Simulation summary

PBE0-D3(BJ)//ωB97X-D3(BJ) predicts that the gas-phase dissociation Ge(OMe)3 → Ge(OMe)2 + OCH3 (remark: not checked against measurements) has a bond dissociation energy at 0 K of 1.43 eV.

CCSD(T)//ωB97X-D3(BJ) predicts that the gas-phase dissociation MoEtCl3 → MoCl3 + C2H5 (remark: not checked against measurements) has a bond dissociation energy at 0 K of 2.21 eV.

B2GP-PLYP-D3(BJ)//ωB97X-D3(BJ) gives cleavage of the IrOBr–Br bond in gas-phase IrOBr2 (remark: not checked against measurements; includes a large, rough spin-orbit shift) a bond dissociation energy at 0 K of 2.59 eV.

B2GP-PLYP-D3(BJ)//ωB97X-D3(BJ) gives the gas-phase dissociation HfCp(NH2) → HfCp + NH2 (remark: not checked against measurements; spin-contaminated) a bond dissociation energy at 0 K of 4.53 eV.

CCSD(T)//ωB97X-D3(BJ) gives cleavage of the CHF2CF2CH2–F bond in gas-phase CHF2CF2CH2F (parent molecule: 1,1,2,2,3-pentafluoropropane) (remark: not checked against measurements) a bond dissociation energy at 0 K of 4.66 eV.

ωB97M-V//ωB97X-D3(BJ) predicts that the gas-phase dissociation MoCl4(OEt) → MoCl3(OEt) + Cl (remark: not checked against measurements) has a bond dissociation energy at 0 K of 2.27 eV.

ωB97M-V//ωB97X-D3(BJ) predicts that the gas-phase dissociation PhOMe → C7H7O (SMILES [CH2]Oc1ccccc1) + H (parent molecule: anisole) (remark: not checked against measurements) has a bond dissociation energy at 0 K of 4.12 eV.

CCSD(T)//ωB97X-D3(BJ) gives the gas-phase dissociation Te(iPr)F → TeF + iPr (remark: not checked against measurements) a bond dissociation energy at 0 K of 2.18 eV.

ωB97M-V//ωB97X-D3(BJ) predicts that the gas-phase dissociation BCl(OEt) → BCl + OEt (remark: not checked against measurements; a structure keeps a stray imaginary mode) has a bond dissociation energy at 0 K of 3.99 eV.

ωB97M-V//ωB97X-D3(BJ) gives the gas-phase dissociation PH2(NH2) → PH2 + NH2 (remark: not checked against measurements) a bond dissociation energy at 0 K of 3.27 eV.

PBE0-D3(BJ)//ωB97X-D3(BJ) gives the gas-phase dissociation GeMe(NH2)2 → GeMe(NH2) + NH2 (remark: not checked against measurements) a bond dissociation energy at 0 K of 1.92 eV.

r²SCAN-D4//ωB97X-D3(BJ) gives the gas-phase dissociation CoCp(CO)(PH3) → Co(CO)(PH3) + Cp (remark: not checked against measurements) a bond dissociation energy at 0 K of 3.63 eV.

r²SCAN-D4//ωB97X-D3(BJ) predicts that the gas-phase dissociation MoCpCl(CO)2 → MoCpCl(CO) + CO (remark: not checked against measurements; a ground state's spin is unsure) has a bond dissociation energy at 0 K of 1.72 eV.

B2GP-PLYP-D3(BJ)//ωB97X-D3(BJ) predicts that the gas-phase dissociation B(O)H → BH + O (remark: not checked against measurements) has a bond dissociation energy at 0 K of 9.63 eV.

CCSD(T)//ωB97X-D3(BJ) gives gas-phase TeF homolysis to Te and F (remark: not checked against measurements) a bond dissociation energy at 0 K of 3.48 eV.

r²SCAN-D4//ωB97X-D3(BJ) gives gas-phase TiCl3(O2CH) fragmentation yielding TiCl3 and O2CH (remark: not checked against measurements) a bond dissociation energy at 0 K of 4.02 eV.